Calculated properties

When Zn$_\text{Pd}^{0}$ in Zr$_{2}$PdZn$_{2}$ (space group No. 127) (30-atom cell, chemical potentials of the pure elements) is calculated with PET-OMAD-S (machine-learned potential), the E$_{f}$ is 0.65 eV. We ran SevenNet-l3i5 (machine-learned potential) on a neutral Zr-on-Ru antisite in ZrNbRu2 (space group Fm-3m) (32-atom cell, from the pure elements) and found that its E$_{f}$ is 0.85 eV. When V$_\text{Si}^{0}$ (site 1 of 3) in La$_{2}$Ir$_{3}$PdSi$_{4}$ (space group No. 115) (30-atom cell, chemical potentials of the pure elements) is calculated with optB88-vdW (remark: doubtful: it includes the strain energy of another functional's geometry), the E$_{f}$ is 2.17 eV. When V$_\text{Ga}^{0}$ (site 1 of 6) in InGa$_{6}$AlSb$_{8}$ (space group No. 1) (32-atom cell, chemical potentials of the pure elements) is calculated with r²SCAN+rVV10 (remark: doubtful: it includes the strain energy of another functional's geometry), the E$_{f}$ is 2.30 eV. We ran DFT (PBEsol) on Vac$_\text{Ni}^{0}$ in VNi$_{2}$Zn (space group No. 123) (32-atom cell, chemical potentials of the pure elements) and found that its E$_{f}$ is 2.09 eV. We ran r2SCAN meta-GGA on V$_\text{Bi}^{0}$ in KP$_{2}$BiS$_{6}$ (space group No. 4) (40-atom cell, chemical potentials of the pure elements) and found that its E$_{f}$ is 3.83 eV. When V$_\text{O}^{0}$ in RbO$_{8}$ (space group No. 123) (O-rich limit, 36-atom supercell) is calculated with HSE06+D3(BJ) (remark: doubtful: it includes the strain energy of another functional's geometry), the E$_{f}$ is 0.03 eV. We ran DFT (PBEsol) on V$_\text{Ti}^{0}$ in TiCo$_{3}$Al$_{2}$ (space group No. 65) (36-atom cell, chemical potentials of the pure elements) and found that its E$_{f}$ is 3.22 eV. When a neutral Te vacancy (next to 1 Au and 3 Ni) in AuNi5Te8 (space group I-4m2) (28-atom cell, from the pure elements) is calculated with r2SCAN meta-GGA, the E$_{f}$ is 1.19 eV. When V$_\text{In}^{0}$ (site 3 of 4) in In$_{4}$Ga$_{4}$Se$_{7}$Te (space group No. 6) (32-atom cell, chemical potentials of the pure elements) is calculated with HSE06+D3(BJ) (remark: doubtful: it includes the strain energy of another functional's geometry), the E$_{f}$ is 2.99 eV. When a neutral Sn-on-Pb antisite (site 1 of 2) in Pb3SnS4 (space group Pmn21) (32-atom cell, from the pure elements) is calculated with SevenNet-l3i5 (machine-learned potential), the E$_{f}$ is 0.29 eV. We ran HSE06 hybrid DFT on Si$_\text{Ru}^{0}$ in SrRuSi$_{3}$ (space group No. 107) (25-atom cell, chemical potentials of the pure elements) (remark: doubtful: it includes the strain energy of another functional's geometry) and found that its E$_{f}$ is 1.10 eV. When V$_\text{Ni}^{0}$ in MnRh$_{4}$NiGa$_{2}$ (space group No. 123) (32-atom cell, chemical potentials of the pure elements) is calculated with r2SCAN meta-GGA, the E$_{f}$ is 1.50 eV. When N$_\text{i}^{0}$ in Ca$_{4}$Mg (space group No. 9) (Ca-rich limit, 30-atom supercell) is calculated with r²SCAN+D3(BJ) (remark: doubtful: it includes the strain energy of another functional's geometry), the E$_{f}$ is -2.31 eV. When Hf$_\text{Zr}^{0}$ (site 1 of 5) in HfZr$_{5}$NbN$_{7}$ (space group No. 160) (42-atom cell, chemical potentials of the pure elements) is calculated with r2SCAN meta-GGA, the E$_{f}$ is 0.09 eV. We ran MACE-MPA-0 (machine-learned potential) on H$_\text{i}^{0}$ in Mg$_{2}$ZnO$_{3}$ (space group No. 164) (24-atom cell, chemical potentials of the pure elements) and found that its E$_{f}$ is 2.11 eV. When V$_\text{Zr}^{0}$ (4-fold site) in Zr$_{4}$CuN$_{2}$ (space group No. 11) (28-atom cell, chemical potentials of the pure elements) is calculated with r2SCAN meta-GGA, the E$_{f}$ is 4.58 eV. We ran r2SCAN meta-GGA on V$_\text{C}^{0}$ (site 3 of 3) in GeSi$_{2}$C$_{3}$ (space group No. 8) (54-atom cell, chemical potentials of the pure elements) and found that its E$_{f}$ is 2.55 eV. When a neutral C interstitial in Ga3Se4 (space group P-43m) (28-atom cell, Se-rich) is calculated with HSE06 hybrid DFT (remark: doubtful: it includes the strain energy of another functional's geometry), the E$_{f}$ is 2.17 eV. When S$_\text{i}^{0}$ in Hg$_{4}$S$_{2}$SeTe (space group No. 25) (32-atom cell, chemical potentials of the pure elements) is calculated with HSE06 hybrid DFT (remark: doubtful: it includes the strain energy of another functional's geometry), the E$_{f}$ is 1.03 eV. We ran DFT (PBEsol) on V$_\text{Si}^{0}$ (site 6 of 7) in GeSi$_{15}$ (space group No. 146) (Si-rich limit, 32-atom supercell) (remark: doubtful: the cell isn't fully relaxed) and found that its E$_{f}$ is 1.64 eV. When P$_\text{Rh}^{0}$ in MoRhP (space group No. 62) (24-atom cell, chemical potentials of the pure elements) is calculated with r²SCAN+SOC (remark: doubtful: it includes the strain energy of another functional's geometry), the E$_{f}$ is 3.57 eV. We ran rMS-RPBEl on H$_\text{i}^{0}$ in PdPtSb$_{2}$ (space group No. 164) (36-atom cell, chemical potentials of the pure elements) (remark: doubtful: it includes the strain energy of another functional's geometry) and found that its E$_{f}$ is 1.24 eV. We ran rVV10 on V$_\text{Ti}^{0}$ (10-fold site) in Ti$_{3}$Te$_{2}$ (space group No. 139) (Ti-rich limit, 45-atom supercell) and found that its E$_{f}$ is 2.23 eV.